DFT (r2SCAN) predicts that Ce2WC2 (P4_2/mnm) has a W–C nearest-neighbor distance of 2.08 Å and a Ce–C nearest-neighbor distance of 2.51 Å. r²SCAN+U gives ErCu3Fe4O12 (Im-3) a Cu–O nearest-neighbor distance of 1.87 Å, a Fe–O nearest-neighbor distance of 1.99 Å and an Er–O nearest-neighbor distance of 2.56 Å.